{"compound": "Zr3S4", "space_group": "Pm-3m", "method": "r2SCAN+rVV10", "density [g/cm³]": 4.86, "cohesive energy [eV/atom]": 6.07, "states at Fermi level [per eV per atom]": 0.525}
{"compound": "LuBN", "space_group": "Cmcm", "method": "PBE", "density [g/cm³]": 10.01, "energy above competing phases [meV/atom]": 62, "cohesive energy [eV/atom]": 6.46, "states at Fermi level [per eV per atom]": 0.21}
{"compound": "LaRuSi", "space_group": "P4/nmm", "method": "r²SCAN", "plasma energy in r2SCAN [eV]": 3.53, "resistivity at 300 K of a square wire 8 nm wide in r2SCAN [μΩ cm]": 55.3, "phonon-limited resistivity at 77 K by Ziman's formula in r2SCAN [μΩ cm]": 9.90, "rise of the phonon-limited resistivity with temperature at 300 K in r2SCAN [% per K]": 0.36, "Drude lifetime of the electrons at 300 K in r2SCAN [fs]": 7.3, "ratio of the highest to the lowest resistivity by direction": 1.34}
{"compound": "Li2Cd2In", "space_group": "R-3m", "method": "r²SCAN", "formation energy [eV per atom]": -0.23}
{"compound": "r-boron nitride", "space_group": "R3m", "method": "at 0 K, r2SCAN", "largest clamped Pockels coefficient r [pm/V]": 4.24, "largest clamped n³r [pm/V]": 38.2, "clamped n³r over the permittivity along the field in the best direction [pm/V]": 6.40}
{"compound": "LiBa2CuTe4", "space_group": "P-4m2", "method": "r²SCAN", "least plasma energy over polarisations [eV]": 0.09, "share of sunlight that a flat surface absorbs [%]": 56, "plasmonic quality −ε1/ε2 at 633 nm": 0.00, "reflectance at 633 nm [%]": 15, "transmittance of daylight through a film 10 nm thick [%]": 79}
{"compound": "IrI3", "space_group": "C2/m", "method": "r2SCAN, of the electrons alone", "birefringence": 0.439, "refractive index": 2.641}
{"compound": "Sm3SbO7", "space_group": "Amm2", "method": "HSE06", "remark": "4f levels left out", "calculated band gap [eV]": 4.79}
{"compound": "KAuS", "space_group": "Cmcm", "method": "HSE06", "calculated least direct gap [eV]": 3.23, "density [g/cm³]": 5.11, "energy above competing phases [meV/atom]": 12}
{"compound": "LiMg2Ni2Sb2", "space_group": "R3m", "method": "r²SCAN", "resistivity at 300 K of a square wire 8 nm wide in r2SCAN [μΩ cm]": 28.1}
{"compound": "LiPt2Zn", "space_group": "P4/mmm", "method": "r²SCAN", "resistivity at 300 K of a square wire 8 nm wide in r2SCAN [μΩ cm]": 18.0}
{"compound": "Rb3CuSi4", "space_group": "Pmmn", "method": "r2SCAN+rVV10", "magnetic moment [μB per atom]": 0.00}
{"compound": "titanyl sulfate", "space_group": "Pnma", "experiment": "TiO(SO4) (phase not stated): formation enthalpy = -1637 kJ/mol (298 K)", "method": "r2SCAN+rVV10", "formation energy [eV per atom]": -2.25}
{"compound": "cadmium chloride", "space_group": "R-3m", "method": "a fit to the RPA's screening (on r2SCAN's bands)", "inverse range of the screening [Å⁻¹]": 1.32}
{"compound": "ordered GaSn0.5Si0.5S3", "space_group": "P1", "method": "PBEsol", "density [g/cm³]": 3.52}
{"compound": "wurtzite zinc oxide", "experiment": "band gap = 3.3 eV (adamantine, 300 K)", "method": "evGW0 from r2SCAN", "least direct gap by evGW0 [eV]": 3.25}
{"compound": "CaZn(SCN)4", "space_group": "P-1", "method": "r²SCAN", "remark": "without LO-TO splitting", "highest zone-center phonon [cm⁻¹]": 2174}
{"compound": "SrPbZnI6", "space_group": "P1", "method": "r2SCAN+rVV10", "density [g/cm³]": 4.93, "energy above competing phases [meV/atom]": 60, "cohesive energy [eV/atom]": 2.77}
{"compound": "Nb6BeSn2", "space_group": "P-62m", "method": "a learned potential, which relaxed it where DFT didn't", "volume, as a learned potential alone relaxes it [Å³ per atom]": 17.87, "formation energy, as a learned potential alone relaxes it [eV per atom]": -0.191, "energy above rivals, as a learned potential alone relaxes it [meV per atom]": 73}
{"compound": "NaLi3SiO4", "space_group": "I4/m", "method": "r²SCAN", "remark": "without LO-TO splitting", "highest zone-center phonon [cm⁻¹]": 970}
{"compound": "Hf2NCl2", "space_group": "P-3m1", "system": "wavelength: 633, thickness: 10", "method": "PBEsol", "least plasma energy over polarisations [eV]": 0.39, "reflectance at 633 nm [%]": 51, "plasmonic quality −ε1/ε2 at 633 nm": 0.00, "lightness L*": 72, "redness a*": 2, "yellowness b*": 11}
{"compound": "BaMgSi", "space_group": "P4/nmm", "system": "temperature: 300", "method": "PET-OMAD, anharmonic (SCPH), static frequency at 300 K, on a structure that the potential relaxed and DFT didn't", "static frequency of the lowest optical mode at Γ at 300 K by SCPH in a learned potential [cm⁻¹]": 72}
{"compound": "ordered AuGa0.5Al1.5", "space_group": "R3m", "method": "r2SCAN, from the optical spectrum", "plasma energy of the free electrons [eV]": 7.67}
{"compound": "2H-tantalum diselenide", "space_group": "P6_3/mmc", "method": "optB86b-vdW", "formation energy [eV per atom]": -0.82}